[HSE] amorphous Ga2O3, Nb on Ga's site, mean over sites (remark: this method missed its lab check; a learned potential made the glass): vertical trap level above the valence band edge for q = +1 → +2 = 2.04 eV, vertical charge transition level below the CBM, charge +1 to +2 = 1.71 eV, vertical trap level above the valence band edge for q = 0 → +1 = 1.92 eV, vertical charge transition level below the CBM, charge 0 to +1 = 1.86 eV
[HSE] amorphous Si2N2O, Cd on Si's site, mean over sites (remark: this method missed its lab check in oxides; a learned potential made the glass): vertical trap level above the valence band edge for q = -1 → -2 = 2.61 eV, vertical charge transition level below the CBM, charge -1 to -2 = 2.08 eV
[HSE] amorphous O0.6La0.2Al0.2, antisite Al on the La site (Al_La), averaged over sites (remark: this method missed its lab check; a learned potential made the glass; only 1 of 6 sites gave a value): vertical trap level above the valence band edge for q = +1 → 0 = 2.90 eV, vertical charge transition level below the CBM, charge +1 to 0 = 2.47 eV
[HSE] amorphous O0.4545Si0.3636N0.1818, H interstitial defect (H_i), averaged over sites (remark: this method missed its lab check in oxides; a learned potential made the glass; HSE06 spreads holes too much in silica; only 1 of 6 sites gave a value): vertical trap level above the valence band edge for q = 0 → +1 = 0.07 eV, vertical charge transition level below the CBM, charge 0 to +1 = 5.02 eV, vertical trap level above the valence band edge for q = 0 → -1 = 4.61 eV, vertical charge transition level below the CBM, charge 0 to -1 = 0.47 eV
[HSE] amorphous O0.6667Hf0.3333, Y-for-Hf substitution (Y_Hf), averaged over sites (remark: this method missed its lab check; a learned potential made the glass): vertical trap level above the valence band edge for q = 0 → -1 = 2.62 eV, vertical charge transition level below the CBM, charge 0 to -1 = 2.99 eV
[HSE] amorphous O0.75W0.25, Ce-for-W substitution (Ce_W), averaged over sites (remark: this method missed its lab check; a learned potential made the glass; often inside a band): vertical trap level above the valence band edge for q = -2 → -3 = 4.17 eV, vertical charge transition level below the CBM, charge -2 to -3 = -0.36 eV